At the HSE06 level, a neutral Sb vacancy (V$_{\mathrm{Sb}}$) (site 1 of 3) in tetragonal Ba$_2$Cu$_3$PdSb$_4$ (P$\bar{4}$m2) (30-site supercell) shows an average DOS within approximately ±0.4 eV of the Fermi level of 0.332 states/eV per atom.
According to HSE06, a neutral C interstitial defect (C$_{\mathrm{i}}$) in cubic BaLi$_3$Nb$_4$O$_{12}$ (Im$\bar{3}$) (40-site supercell) has an average DOS within approximately ±0.4 eV of the Fermi level of 0.085 states/eV per atom.
At the PBEsol level, monoclinic C$_5$GeSi$_5$Sn (Pm) shows an average DOS within approximately ±0.4 eV of the Fermi level of 0.087 states/eV per atom.
According to SOGGA11, orthorhombic GeNi$_3$Se$_4$ (Amm2) has an average DOS within approximately ±0.4 eV of the Fermi level of 0.837 states/eV per atom.